First-principles data

trigonal ordered Al0.75Ga0.25Sb (space group P3m1, No. 156) by r2SCAN+D3(BJ) (remark: doubtful: it includes the strain energy of another functional's geometry) -> mixing enthalpy with respect to P63mc AlSb and P63mc GaSb 1.345 meV/atom